ordered GaTe₀.₅Se₀.₅ (P3̄m1), sheet, 1-layer slab / MS2 (remark: doubtful) / electron affinity (EA): 4.03 eV